When a neutral silver-on-gallium antisite (Ag(Ga)) (5-fold site) in tetragonal strontium silver gallium germanide Sr2AgGa3Ge4 in P-4m2, no. 115 (pure-element reservoirs, 30-atom supercell) is calculated with DFT-PBEsol, the defect formation enthalpy ΔHf is -0.08 eV.
When a (110) film of Ir4Rh4Ni (about 11 Å thick (on the ordered crystal's own axes), with Pd for the outermost Ir) is calculated with DFT-HSE06, the calculated band gap is 0.00 eV.
When Bi substituting for Cu in chalcopyrite CuBSe2 in I-42d (1 in 10) is calculated with AM05 (remark: doubtful: it includes the strain energy of another functional's geometry), the substitution energy E_sub is 3.95 eV.
We ran BEEF-vdW on Y substituting for Sr (12-fold site) in Sr3Zn2Sn2 in C2/m (1 in 15) (remark: doubtful: it includes the strain energy of another functional's geometry) and found that its substitution energy E_sub is 0.35 eV.
When TaSi3Ge4 in P-43m is calculated with DFT (LDA) (remark: doubtful: it includes the strain energy of another functional's geometry), the excess enthalpy over a mechanical mixture of F-43m SiGe and F-43m TaGe is 141.0 meV atom⁻¹.
We ran MACE-MPA-0 (machine-learned potential) on monoclinic calcium lanthanum zirconium oxide CaLa2ZrO6 in P21/c, no. 14 and found that its average volume per atom is 14.9 A^3/atom.
In the lab, undoped ZnTiO3 (R-3) shows a band gap of 3.1 eV. We ran DFT-HSE06 on beryllium on the zinc site (Be(Zn)) in LiNbO3-type ZnTiO3 in R3c, no. 161 (1 out of 8) and found that its calculated width of the largest electronic gap close to EF is 4.581 eV and its calculated energy separation between the highest filled and lowest empty states is 4.581 eV.
When rock-salt CeO is calculated with DFT-r2SCAN, the average volume per atom is 15.3 A^3/atom.
We ran DFT-PBEsol on a neutral Pb vacancy in K2PbSeTe in P21/m (40-atom cell) (remark: doubtful: the moment doesn't fit the electron count, so bands are partly filled on this k-mesh) and found that its total magnetization of the cell is 0.742 μB and its maximum site-projected spin moment is 0.378 μB.
We ran SevenNet-l3i5 (machine-learned potential) on tetragonal BaSrLa2Al4O12 in I4/mmm, no. 139 and found that its average volume per atom is 11.5 A^3/atom.
We ran rSCAN on trigonal BaSr2Fe2SnO9 in P-3m1, no. 164 and found that its calculated band gap is 0.00 eV.
When a neutral tungsten vacancy (V(W)) (next to 4 Pd, 6 Pt and 2 W) in orthorhombic W-Pt-Pd compound W2Pt3Pd in Pmm2, no. 25 (calculated in a cell of 36 atoms) is calculated with DFT-PBEsol, the DOS within ~0.4 eV of EF is 0.572 states/eV per atom.
We ran DFT-HSE06 on tetragonal gallium aluminum phosphide Ga4Al3P7 in I-4m2, no. 119 and found that its calculated width of the largest electronic gap close to EF is 2.302 eV and its calculated energy separation between the highest filled and lowest empty states is 2.302 eV.
When mercury on the indium site (Hg(In)) (next to 3 N and 1 P) in trigonal In3Al3NP5 in P3m1, no. 156 (16.7% Hg substitution) is calculated with DFT-r2SCAN, the unit cell dimension a is 3.927 angstrom, the cell parameter along the c axis is 19.21 angstrom, the mean dopant-site bond length (CN = 4) is 2.398 angstrom and the relative change in volume per atom is 0.440 %.
When the (110) surface of chalcopyrite GaAlAs2 in I-42d (10.0 Å film) is calculated with DFT-PBEsol, the conduction band minimum below the vacuum level is 4.46 eV.
When a two-dimensional crystal of monoclinic Hf3TiS4Se4 in Cm, no. 8 (1 ML) is calculated with HSE06+D3, the calculated band gap is 1.08 eV.
When the scheelite-type SrWO4 (101) surface (4.9 Å thick film) is calculated with HLE16, the ionisation energy is 8.50 eV.
We ran MACE-MPA-0 (machine-learned potential) on tetragonal La-Zn compound La8Zn in I4/mmm, no. 139 (remark: without LO-TO splitting) and found that its highest-frequency Γ mode without LO–TO splitting is 88 cm^-1.
When the hexagonal manganese cobalt germanide MnCoGe (10-10) surface in P63/mmc, no. 194 (10.4 Å thick film) is calculated with DFT-HSE06, the calculated band gap is 0.00 eV.
When the monoclinic Ca-Mg-Al compound Ca3Mg2Al7 (100) surface in C2/m, no. 12 (13.8 Å thick film) is calculated with DFT (LDA), the DOS within ~0.2 eV of EF is 0.437 states/eV per atom.
When a two-dimensional crystal of orthorhombic tin zinc oxide Sn2ZnO3 in Pmn21, no. 31 (1 ML) is calculated with DFT (LDA), the conduction band minimum below the vacuum level is 3.56 eV.
When orthorhombic Cd-Zr compound CdZr3 in Fmmm, no. 69 is calculated with DFT-PBEsol, the Debye temperature derived from elastic moduli is 297.4 K.
We ran DFT-HSE06 on a neutral Si vacancy (4-fold site) in Ta2RuNiSi2 in R3m (24-atom cell) and found that its calculated width of the largest electronic gap close to EF is 0.223 eV and its calculated energy separation between the highest filled and lowest empty states is 0.223 eV.
We ran rVV10 on a sheet of ScTl5S4 in C2/m (2 layers) and found that its conduction band minimum below the vacuum level is 3.98 eV.